## Ba2 In2 Pd3 Pt1 Tl2 [Pm], (11-2) surface
RPBE results
RPBE molecular adsorption energy of CO<sub>2</sub>: -0.49 eV